Task: estimate the r²SCAN + SOC result for Mn2WGe [I4/mmm].
Answer: MCA constant 1.19 MJ/m³ and magnetic anisotropy ΔE 0.21 meV per magnetic atom

Task: estimate the r²SCAN + SOC result for monoclinic CoGa [C2/m].
Answer: MCA constant 0.0074 MJ/m³ and magnetic anisotropy ΔE 0.0011 meV per magnetic atom

Task: estimate the r²SCAN + SOC result for trigonal ZnMnF<sub>6</sub> [P-31c].
Answer: MCA constant -0.047 MJ/m³ and magnetic anisotropy ΔE -0.027 meV per magnetic atom

Q: What does r²SCAN + SOC give for monoclinic TiTa<sub>2</sub>VC<sub>4</sub> [P2/m]?
A: The MCA constant is 0.011 MJ/m³ and the magnetic anisotropy ΔE is 0.0055 meV per magnetic atom.

Q: What does r²SCAN + SOC give for tetragonal Fe<sub>5</sub>Ga<sub>2</sub>Al [I4/mmm]?
A: The MCA constant is 2.22 MJ/m³, the magnetic anisotropy ΔE is 0.28 meV per magnetic atom, the magnetocrystalline anisotropy field μ₀H_A is 3.9 T, the dimensionless magnetic hardness (κ) is 1.18 and the upper limit of the energy product is 398 kJ/m³.

Q: What does r²SCAN + SOC give for tetragonal FeCo<sub>2</sub>Ir [P4/mmm]?
A: The MCA constant is 3.24 MJ/m³, the magnetic anisotropy ΔE is 0.33 meV per magnetic atom, the magnetocrystalline anisotropy field μ₀H_A is 4.3 T, the dimensionless magnetic hardness (κ) is 1.08 and the upper limit of the energy product is 699 kJ/m³.

Q: What does r²SCAN + SOC give for tetragonal ScFe<sub>2</sub>BP [I4mm]?
A: The MCA constant is -0.26 MJ/m³ and the magnetic anisotropy ΔE is -0.050 meV per magnetic atom.

Q: What does r²SCAN + SOC give for rhombohedral Sc<sub>2</sub>Co<sub>3</sub>Si [R-3m]?
A: The MCA constant is 0.18 MJ/m³, the magnetic anisotropy ΔE is 0.031 meV per magnetic atom, the magnetocrystalline anisotropy field μ₀H_A is 1.2 T, the dimensionless magnetic hardness (κ) is 1.26 and the upper limit of the energy product is 29 kJ/m³.

Task: estimate the r²SCAN + SOC result for V12As7 [P-6].
Answer: MCA constant 0.081 MJ/m³ and magnetic anisotropy ΔE 0.012 meV per magnetic atom

Q: What does r²SCAN + SOC give for monoclinic CoNi<sub>3</sub>Pt [P2<sub>1</sub>/m]?
A: The MCA constant is 0.65 MJ/m³, the magnetic anisotropy ΔE is 0.059 meV per magnetic atom, the magnetocrystalline anisotropy field μ₀H_A is 1.8 T, the dimensionless magnetic hardness (κ) is 0.98 and the upper limit of the energy product is 169 kJ/m³.

Task: estimate the r²SCAN + SOC result for trigonal CoCu [P-3m1].
Answer: MCA constant -0.39 MJ/m³ and magnetic anisotropy ΔE -0.054 meV per magnetic atom

Q: What does r²SCAN + SOC give for tetragonal CrPd<sub>6</sub>Ga [P4/mmm]?
A: The MCA constant is 0.24 MJ/m³ and the magnetic anisotropy ΔE is 0.18 meV per magnetic atom.

Q: What does r²SCAN + SOC give for orthorhombic V<sub>3</sub>Fe<sub>4</sub>Al [Pmmm]?
A: The MCA constant is 0.050 MJ/m³ and the magnetic anisotropy ΔE is 0.0045 meV per magnetic atom.

Task: estimate the r²SCAN + SOC result for Ca2CrSbO6 [P21/c].
Answer: MCA constant 0.0057 MJ/m³

Q: What does r²SCAN + SOC give for trigonal ZnSnVF<sub>6</sub> [P-31c]?
A: The MCA constant is 0.011 MJ/m³.

Task: estimate the r²SCAN + SOC result for tetragonal Fe<sub>2</sub>WAl [P4/mmm].
Answer: MCA constant -3.88 MJ/m³ and magnetic anisotropy ΔE -0.64 meV per magnetic atom